r²SCAN gives an In atom (neighbours O at 2.12, 2.12, 2.14, 2.20, 2.25 and 2.38 Å; nearest metal In at 3.32 Å; 2.42 Å from the defect) at interstitial H (charge +1; as a hydroxyl; nearest metals In at 2.4 Å, In at 2.6 Å, In at 2.7 Å, In at 2.9 Å and In at 3.0 Å) in amorphous In2O3 (remark: not checked against measurements; a learned potential made the glass; without the cell's charged background, about 0.2 eV higher per unit of positive charge; with the core hole its sign may differ) an In 1s binding energy shift in the initial-state approximation, relative to the In mean in the pristine film of 0.10 eV and an initial-state ΔBE(In 1s) vs. the same atom without the defect of 0.27 eV.
r²SCAN gives an In atom (bonded to 6 O; 3.67 Å from the defect) at an O vacancy (charge +2; the missing O was bonded to 1 In and 2 Zn; nearest metals Zn at 2.0 Å, Zn at 2.1 Å, In at 2.3 Å, Zn at 3.2 Å and In at 3.6 Å) in a-In-Zn-O (cation ratio In:Zn = 5:1) (remark: not checked against measurements; a learned potential made the glass; without the cell's charged background, about 0.2 eV higher per unit of positive charge; with the core hole its sign may differ) an In 1s binding energy shift in the initial-state approximation, relative to the In mean in the pristine film of -0.15 eV and an initial-state ΔBE(In 1s) vs. the same atom without the defect of 0.47 eV.
r²SCAN gives an In atom (bonded to 6 O; 2.80 Å from the defect) at interstitial H (charge +1; as a hydroxyl; nearest metals Zn at 2.4 Å, In at 2.6 Å, In at 2.8 Å, In at 2.8 Å and In at 3.4 Å) in a-In-Zn-O (cation ratio In:Zn = 2:1) (remark: not checked against measurements; a learned potential made the glass; includes a lasting rearrangement of the glass; without the cell's charged background, about 0.2 eV higher per unit of positive charge; with the core hole its sign may differ) an In 1s binding energy shift in the initial-state approximation, relative to the In mean in the pristine film of -0.09 eV and an initial-state ΔBE(In 1s) vs. the same atom without the defect of -0.30 eV.